Calculated properties

- YMgBiSb (space group P4/nmm): PET-OMat-S (machine-learned potential) (remark: without LO-TO splitting) highest-frequency Γ mode without LO–TO splitting 229 cm⁻¹
- Cs2HfZrBr6 (space group P-3m1, #164): RPBE N(E) within ~0.2 eV of EF 0.554 states/eV per atom
- Zn4GeSiO8 (space group I-4, #82), +1.5% strain applied along the [001] axis: PBE electron band mass 0.30 m₀
- CoNi2Pd2 (space group R3m): PBEsol volume per atom 12 Å3/atom
- LaGa2 (space group P6/mmm, #191), keeping the LaCu2 lattice: MS2 N(E) within ~0.2 eV of EF 0.580 states/eV per atom, Fermi velocity averaged over the Fermi surface 4.496 10⁵ m/s
- Sr2MgTeO6 (space group C2/m, #12): SevenNet-0+D3(BJ) (machine-learned potential) formation energy -2.5 eV atom⁻¹
- BaSrNiAsO6 (space group F-43m, #216), +3% strain applied along the [001] axis: LAK theoretical VBM–CBM gap 0.0 eV
- Al2Ge2O5 (space group P-3m1, #164), keeping the Sc2Ge2O5 lattice: HSE06 theoretical min. direct gap 1.633 eV
- Ge5SiP6 (space group Cm, #8), +1.2% strain applied along the [100] axis: PBE+D3(BJ) (remark: doubtful: the gap is so narrow that the bands may be inverted) mh* (harmonic average over directions) 0.279 m₀
- MnCl2 (space group C2/m): LDA+U maximum site-projected spin moment 4.567 Bohr magnetons
- Lu2Si2O7 (space group P21/m, #11): r2SCAN average of the 7 shortest interatomic distances from the Lu site 2.302 Å
- HgZnS2 (space group P3m1, #156): rev-vdW-DF2 theoretical VBM–CBM gap 0.3 eV